Calculated properties

Crystal, Symmetry, System, Theory, Result
lithium scandium oxide, I41/amd, -, B3PW91, calculated band-gap energy 5.96 eV
In3N2As, Cm, -, HSE12, electronic DOS in a window of about ±0.4 eV centered on the Fermi energy 0.044 states/eV per atom
Ti2Ba3O7, Fmm2, -0.75% uniaxial strain parallel to [010], r2SCAN+D3(BJ)+SOC, mean atomic volume 14.2 Å³/atom
Pd2ZrP2, P-3m1, -, PBEsol+DMFT, largest persistent d-electron local moment in the paramagnet 0.036 Bohr magnetons; largest instantaneous d-shell magnetic moment 0.805 Bohr magnetons; m*/m_band 1.028